Calculated properties

compound; space group; theory; result
Pm₆IrO₁₂; No. 148; r2SCAN; E(VB) − E(VB−1) in the spin channel of the valence-band maximum 0.01 eV
Cs3KNp2Te6; C2/m; r²SCAN+rVV10; E(VB) − E(VB−1) in the spin channel of the valence-band maximum 0.05 eV
KMnInBr4; P21/m; r²SCAN+U+rVV10; E(VB) − E(VB−1) in the spin channel of the valence-band maximum 0.01 eV
Ba₂Ag₂CuZnF₁₄; No. 15; r2SCAN; E(VB) − E(VB−1) in the spin channel of the valence-band maximum 0.00 eV
CuNpF₆; No. 87; r2SCAN; "E(VB) − E(VB−1) in the spin channel of the valence-band maximum 0.00 eV; energy separation between the spin-up and spin-down valence-band maxima 0.48 eV"
SrRuO3; P63mc; r2SCAN; E(VB) − E(VB−1) in the spin channel of the valence-band maximum 0.13 eV
Cu₃InO₆; No. 65; r2SCAN; E(VB) − E(VB−1) in the spin channel of the valence-band maximum 0.30 eV
NiCr₂V₃(PO₄)₆; No. 1; r²SCAN+U; "E(VB) − E(VB−1) in the spin channel of the valence-band maximum 0.20 eV; energy separation between the spin-up and spin-down valence-band maxima 0.02 eV"